Calculated properties

interstitial B near the interface of Si4O5N2 on Si(001), 0.5 Å into the amorphous Si4O5N2 from interface 2, bonded to 1 O + 2 Si at charge +1, bonded to 1 N + 1 O + 1 Si at charge -1 / HSE06 (remark: one site in one model; includes a wider rearrangement of the stack; its depth differs with its charge; this method missed its lab check; includes rebonding) / configuration coordinate displacement ΔQ for the +1/-1 transition: 13.2 amu^½ Å
Hf-N bond breaking by aqueous H₃PO₄ etchant on surface-oxidized Hf nitride (surface cluster model Hf(OH)₃-NHHf(OH)₃), extra explicit waters: 3, etchant: 1 M, path: new group binds to the metal first / r²SCAN-D4/SMD//B3LYP-D4 (remark: this method missed its lab check; the change with temperature is unreliable; another path, with a much lower barrier, may be taken instead; rough, as its top isn't a saddle; the metal has fewer neighbors than in many solids, so may react far more easily than its film; the metal may hold too few waters; ωB97M-V's barriers on metals are below measured ones; forms with a further bridge, which can be much lower, were left out) / per-bond log10 TST rate (rate in s⁻¹) for 1 M etchant at T = 80 °C: 4.3 / per-bond log10 TST rate (rate in s⁻¹) for 1 M etchant at T = 160 °C: 6.2
a-HfO₂ (6.7 OH/nm²), C atom (bonded to 3 H and N; one of 6 alike) of intact adsorbed HfCp(NMe2)3, adsorbate coverage of 0.84 per nm² / r²SCAN ΔSCF on r²SCAN+rVV10 geometries (remark: not checked against measurements; one small patch, and a learned potential made the glass; at best metastable, as a reacted form is lower; a bond of the surface opens) / XPS C 1s chemical shift referenced to C bonded to 3 H and one N in gaseous tris(dimethylamido)cyclopentadienylhafnium: -0.57 eV / C 1s core-level shift in the initial-state approximation, referenced to C bonded to 3 H and N in gaseous tris(dimethylamido)cyclopentadienylhafnium: 0.22 eV
ScAl₂ (No. 227), freestanding 1.09 nm (111) film, 9 atomic layers thick, terminated on each side by Al 1.64 Å above the next Sc plane before relaxation, current in the [10-1] direction at 300 K / PBEsol on rescaled r²SCAN geometries (remark: not checked against measurements) / Sharvin conductance per unit width: 7.55 G₀/nm / ballistic conductance normalised to cross-sectional area: 0.538 ×10¹⁵ S/m² / ballistic conductance per unit area relative to bulk: 0.987 / σ/σ_bulk in the constant relaxation time approximation with τ = τ_bulk: 0.952
elementary step HfH(NH₂)Cl₂* → HfHCl₂* + NH₂* on HfN(100) with mixed Hf/N termination / r²SCAN+rVV10//rev-vdW-DF2 (remark: the same calculation in rev-vdW-DF2 missed its lab check) / activation energy from the adsorbed reactant: 1.62 eV
anatase titanium dioxide (No. 141), Ni replacing Ti, μ_tot(q = +2) = 2 μB, μ_tot(q = +1) = 1 μB / HSE06 (remark: the same atoms are lower as another defect; from an extrapolated curve; such values missed their lab check) / relaxation energy in charge state +2, from the equilibrium geometry of charge state +1: 1.13 eV / Huang–Rhys factor on the q = +2 potential energy surface, starting from the q = +1 structure: 28
antiparallel bilayer of WS2 on MoS2 sliding from AbA BaB to AbA CbC stacking, stacking sequence read from the bottom up, capital letters denote anions, lattice-matched by strain / optB86b-vdW (remark: not checked against measurements; this method probably binds layers somewhat too strongly) / interlayer binding energy Eb (AbA BaB stacking): 25.12 meV/Å² / interlayer sliding barrier starting from the AbA BaB configuration: 21.91 meV per unit cell / area-normalised barrier to interlayer sliding from AbA BaB stacking: 2.526 meV/Å² / sliding barrier height (initial stacking AbA CbC): 5.24 meV per unit cell
Al₇ScN₈ (No. 8), Bi replacing Al, ordered alloy, lattice site 2a, coordination shell N ×4 at avg. 1.91 Å, best-case growth for forming this defect, Δμ(Bi) = 0 eV, Δμ(Al) = -2.23 eV w.r.t. the pure elements / r²SCAN with HSE06 band edges (remark: the host itself is unstable; the chemical potentials are unsure; an unsure finite-size correction; not checked against measurements) / formation energy in the -4 charge state with the Fermi level at the valence band maximum: 24.68 eV
α-alumina (No. 167), O self-interstitial next to La replacing Al, net charge -2 e / r2SCAN / Bader charge of one O atom 3.1 Å from the defect center: -1.67 e / Bader charge of one Al atom 3.4 Å from the defect center: 2.51 e / Bader charge of one Al atom 3.5 Å from the defect center: 2.51 e / Bader charge of one O atom 3.5 Å from the defect center: -1.66 e / Bader charge of one O atom 3.8 Å from the defect center: -1.65 e / Bader charge of one Al atom 4.0 Å from the defect center: 2.51 e
a-InZnO (In:Zn = 1:5), In atom (bonded to 5 O; 2.72 Å from the defect) at two interstitial H from a split H2 (charge 0; as one H on metal and a hydroxyl; the metals nearest to either H are Zn at 1.6 Å, Zn at 2.4 Å, Zn at 2.5 Å, In at 2.6 Å and In at 2.7 Å) / r2SCAN (remark: such values missed their lab check, which had only other elements; a learned potential made the glass; includes a lasting rearrangement of the glass) / C_Q (e²qQ/h) of ¹¹⁵In: -147 MHz / EFG asymmetry parameter η: 0.53
hydroxylated wz-ZnO(0001) with 5.6 OH per nm² in bridging positions, gain peak (mostly the O-H stretch of OH bonded to Zn) in the infrared difference spectrum (after less before, reacting groups only, field normal to the surface, 20 cm-1 line width) of the step O-H* + HfCl4 → O-HfCl3* + HCl, 1.1 nm² surface cell / r²SCAN+rVV10 (remark: such values missed their lab check in r2SCAN+rVV10; the slab has an unscreened polarization field; the product may have lower forms) / harmonic vibrational frequency: 3814 cm-1
Zn/InP(110) (single adatom, bare surface) / transition-state theory on r²SCAN+rVV10 (remark: this method missed its lab check on barriers; the adatom is metastable, as it's lower once it enters or rearranges the surface) / adatom hop rate per path along the second-easiest diffusion direction at 25 °C: 0.0098 s⁻¹ / adatom hop rate per path along the second-easiest diffusion direction at 100 °C: 14 s⁻¹ / adatom hop rate per path along the second-easiest diffusion direction at 250 °C: 51000 s⁻¹ / adatom hop rate per path along the second-easiest diffusion direction at 400 °C: 5e+06 s⁻¹
a-InZnO (In:Zn = 1:3), Zn atom (bonded to 4 O; 3.67 Å from the defect) at an O vacancy holding one H (charge +1; as H on metal; the missing O was bonded to 4 Zn; nearest metals Zn at 1.9 Å, Zn at 2.0 Å, Zn at 2.1 Å, Zn at 2.7 Å and Zn at 3.4 Å) / r2SCAN (remark: such values missed their lab check; a learned potential made the glass) / C_Q (e²qQ/h) of ⁶⁷Zn: -13.3 MHz / EFG asymmetry parameter η: 0.52
interstitial H defect in the near-interface region of an amorphous HfO₂/monolayer WSe₂ stack, 0.3 Å into monolayer WSe₂ from interface 2, bonded to 1 O in charge state +1 and to 1 Se in charge state -1 / HSE06+D3(BJ) (remark: one site in one model; shallow levels aren't counted; includes a wider rearrangement of the stack; the defect moves or rebonds away from this site; its depth differs with its charge) / stable charge state q for all Fermi levels in the gap of the WSe₂ monolayer: 1 e
ligand exchange [Ru(OH)₄(H₂O)₂] + C₆H₈O₇ → [Ru(C₆H₅O₇)(OH)(H₂O)₂] + 3 H₂O in water, ligand, in any protonation state: citrate / ωB97M-V/SMD//B3LYP-D4 with no outer waters (remark: not checked against measurements, and ωB97M-V/SMD's mean absolute error on binding constants is 9.3 log units) / log_10 K (25 °C): 15.3 / standard Gibbs free energy of reaction at 25 °C: -87.4 kJ/mol
wurtzite gallium nitride (No. 186), Mn replacing Ga next to In replacing Ga, charge +2, spin 1, about C1 symmetry, nucleus: Ga with 4 N at 1.92 to 2.03 Å, 3.19 Å from the atom with the most spin / PBEsol on HSE06 geometries / ⁶⁹Ga quadrupole coupling constant: 26.3 MHz / net spin within the atom's Voronoi cell: 0.009 electrons
a-InGaO (In:Ga = 3:1), O atom (bonded to 3 In and 1 Ga; 2.54 Å from the defect) at interstitial H (charge -1; as H on metal; nearest metals In at 1.8 Å, In at 2.3 Å, Ga at 2.4 Å, Ga at 2.6 Å and Ga at 2.9 Å) / HSE06 on r²SCAN geometries (remark: such values missed their lab check; a learned potential made the glass; it may ionize in a larger cell; usually not the lowest form at this charge) / electric quadrupole coupling constant C_Q of the O-17 nucleus: 3.80 MHz
reaction Mo(CH2CHCH2)Cp(CO)2* → Mo(CH2CHCH2)Cp(CO)* + CO* on Mo(111) / harmonic transition-state theory on optB88-vdW//rev-vdW-DF2 (remark: the same calculation in rev-vdW-DF2 missed its lab check on barriers; an adsorbate's ring lies on the surface, and has nearly left its metal) / lg(k_rev/s⁻¹) at 300 °C, site-normalised, unit coverages: 4.5
gaseous ScPhCl2, name: dichloro(phenyl)scandium / ωB97M-V//ωB97X-D3(BJ) / contribution of carbon 2p atomic orbitals to the molecular orbital that loses an electron on vertical ionization: 96 % / RMS radius of the vertically ionized orbital: 1.9 Å
initially clean Si(100)-p(2×2) (asymmetric dimers) with 6.8 HCl/nm² added, recoil ejection of H from the surface, single recoil event of 3.861 eV, H knocked outward at 0° to the surface normal, starting 1.87 Å below the highest atom, 1 H-Si bond to the substrate, 1.18 nm² supercell at 0 K / r²SCAN molecular dynamics / restoring force on H at 50.95 fs: 0.01 eV/Å
Hf₀.₅Zr₀.₅O₂ in the antipolar orthorhombic phase, space group Pbca (No. 61), in-plane lattice fixed to the polar phase's (011) plane at -3% biaxial strain, most stable orientation of this phase, one Hf₁₆Zr₁₆O₆₄ special quasirandom structure / r²SCAN+rVV10 / Hf effective coordination number: 6.8 / mean interatomic distance from Hf to its bonded neighbors: 2.114 Å / Zr effective coordination number: 6.8 / mean interatomic distance from Zr to its bonded neighbors: 2.127 Å / O effective coordination number: 3.4 / mean interatomic distance from O to its bonded neighbors: 2.119 Å
α-cristobalite SiO₂(101) surface with 4.9 single silanol groups per nm², surface O atom (bonded to Si, and to Ta of the adsorbate; 0.1 Å above the adsorbate-free surface's top heavy atom) beside the adsorbed product of the step O-Ta(NMe2)4* + O3 → O-Ta(NMe2)3(NMeCH2-OOOH)* (earlier: Ta(NMe2)5 binds at O-H and loses NMe2 as HNMe2), adsorbate coverage of 0.61 per nm² / HSE06 ΔSCF on r²SCAN+rVV10 geometries (remark: its lab check passed, but had no case like this; the product may have lower forms) / EB(O 1s) (adsorbate-free surface E_vac = 0, calibrated to one experimental line): 536.22 eV / O 1s chemical shift referenced to the substrate's own O 1s line: -1.73 eV
transformation of Si(OH)₃(OCH₃) plus H₃PO₄ into CH₃OH plus Si(OH)₃(OP(O)(OH)₂) under aqueous conditions, undissociated species, c = 1 mol/L, pure H2O as implicit solvent only / LC-ωPBE-D3(BJ)/SMD//B3LYP-D4 (remark: checked against only a few measurements) / Gibbs free energy of reaction at 25 °C: -3.7 kJ/mol
H interstitial near the Si(111) interface with SiO₂, 0.1 Å deep in the amorphous SiO₂ measured from interface #1, number of Si bonds 2 for charge +1 e and 1 for charge -1 e / TASK (remark: one site in one model; its rebonding leaves an atom further out short of a bond; the same calculation in HSE06 missed its lab check) / (+1/-1) charge transition level above the Si VBM: 0.38 eV
amorphous InGaZnO4 of low density (5.24 g/cm³), O atom (neighbours Ga at 1.86 Å (which has 4 O), Ga at 2.02 Å (5 O), In at 2.24 Å (6 O), In at 2.37 Å (5 O); 3.37 Å from the defect) at an O vacancy (charge 0; the missing O was bonded to 2 Ga and 1 Zn; nearest metals Zn at 1.5 Å, Ga at 1.5 Å, Ga at 2.6 Å, In at 3.3 Å and In at 3.8 Å), 1 eV broadening, energy scale calibrated to ZnO's measured peak / r²SCAN with half a core hole (remark: such values missed their lab check; a learned potential made the glass; includes a lasting rearrangement of the glass) / onset energy of the oxygen K-edge NEXAFS spectrum at the 0.25 Mb level: 532.03 eV / O K-edge absorption centroid position in the 528–548 eV window: 539.06 eV / O K-edge XAS peak position (1st of 3 peaks): 533.6 eV / energy of the 2nd of 3 maxima in the oxygen K-edge X-ray absorption spectrum: 537.9 eV / position of the 3rd of 3 oxygen K-edge X-ray absorption peaks: 541.2 eV
inward fluorine diffusion at NiAl(100) (Al-terminated), F overlayer of areal density 4.5 nm⁻² (3 atoms per cell), most weakly held atom penetrating from its optimal site on the surface to its optimal site no more than 2.15 Å beneath it, remainder left adsorbed / RPBE + harmonic transition-state theory on rescaled rev-vdW-DF2 geometries and vibrations (remark: not checked against measurements; metastable, as a structure with another adatom moved lies lower; the saddle leads to a state with another adatom moved) / rate constant at 200 °C expressed as log₁₀(k/s⁻¹): -36.7 / rate constant at 300 °C expressed as log₁₀(k/s⁻¹): -28.0 / rate constant at 400 °C expressed as log₁₀(k/s⁻¹): -22.0
hydrogen-covered GaP(001)-(2×2) surface, reaction GaCl3(g) + H* → GaCl2* + HCl(g) (exchange with a surface group; the molecule's Cl atom bonds to the surface group's H atom, and the rest of the molecule stays on the surface) at a surface P atom, dimers each with one H adsorbed, cell 1.18 nm² / RPBE//r²SCAN+rVV10 (remark: not checked against measurements; no saddle was found) / forward barrier from the adsorbed state: 1.29 eV
wurtzite aluminum nitride (No. 186), Ag replacing Al, charge -1, spin 1/2, about C3v symmetry, nucleus: Ag with 4 N at 2.14 to 2.18 Å, part of the defect, 2.14 Å from the atom with the most spin / HSE06 / net spin within the atom's Voronoi cell: 0.316 electrons / s-projected spin magnetization within the atom's PAW sphere: -0.005 electrons / p-orbital spin population in the atom's PAW sphere: 0.011 electrons / d-orbital spin population in the atom's PAW sphere: 0.290 electrons / f-orbital spin population in the atom's PAW sphere: 0.001 electrons
4H-silicon carbide (No. 186), Mg replacing Si next to B replacing Si, Si(k) and Si(k) sites, total magnetization 3 μ_B (q = 0) and 2 μ_B (q = -1), metastable structure at q = -1 / DD-r²SCAN (remark: the spin is unsure; such values missed their lab check) / Eem for electron capture at q = 0 (vertical, if radiative): 2.38 eV / Franck-Condon photoionization energy for electron release from charge -1: 2.99 eV / vertical emission energy for radiative capture of a hole by the defect in charge state -1: 0.51 eV / vertical optical transition energy for hole ionization at q = 0: 1.13 eV
amorphous In-Ga-Zn oxide (In:Ga:Zn = 4:1:1), Ga atom (bonded to 4 O at 1.82 to 1.88 Å), defect-free, quenched sample 5 / r²SCAN with semicore states (remark: such values missed their lab check; a learned potential made the glass) / ⁷¹Ga C_Q: 16.3 MHz
bixbyite indium oxide (No. 206), Mg replacing In next to Hf replacing In, charge-state-specific ground-state geometry / DD-r²SCAN (remark: the supercell may bias an open shell's anisotropy; not checked against measurements) / lowest diagonal component of the elastic dipole tensor in its principal axes, for charge state +1 and a Fermi level at the valence band edge (positive if it swells the crystal): -5.9 eV / middle eigenvalue of the elastic dipole tensor, charge state +1, EF at the valence band maximum (positive for lattice expansion): -5.2 eV / maximum principal elastic dipole, charge +1, EF − E_VBM = 0 (positive for expansion): -2.4 eV
amorphous Ga₂O₃ (a-Ga₂O₃), O atom (bonded to 3 Ga; 2.91 Å from the defect) at an O vacancy holding one H (charge +1; as H on metal; the missing O was bonded to 3 Ga; nearest metals Ga at 1.7 Å, Ga at 1.9 Å, Ga at 2.8 Å, Ga at 2.9 Å and Ga at 3.2 Å) / r2SCAN (remark: such values missed their lab check; a learned potential made the glass) / electric quadrupole coupling constant C_Q of the O-17 nucleus: 3.30 MHz / EFG asymmetry parameter η: 0.48